Simulation summary

Within DFT (r2SCAN), an O atom (bonded to 2 In, 1 Ga and 1 Zn; 3.01 Å from the defect) at an O vacancy holding two H (charge 0; as two H on metals; the missing O was bonded to 2 In and 1 Ga; nearest metals Ga at 1.9 Å, In at 2.0 Å, In at 2.5 Å, Zn at 3.1 Å and Ga at 3.4 Å) in a-InGaZnO4 cooled at a rate of 3 × 10¹² K/s (remark: not checked against measurements; a learned potential made the glass; with the core hole its sign may differ) is found to have an initial-state ΔBE(O 1s) vs. the O mean in the defect-free film of 0.37 eV and an initial-state contribution to the O 1s binding energy shift, referenced to the same atom with no defect present of -0.19 eV.

Within r2SCAN+rVV10, SiH(NMe2)3 adsorbed on bare α-quartz SiO2(0001), closed by siloxane bridges (non-dissociative adsorption, θ = 0.70 nm⁻²) is found to have a closest nonbonded contact between adsorbate H and surface Si of 3.03 Å and a largest Δr(Si–N) upon adsorption of 0.013 Å.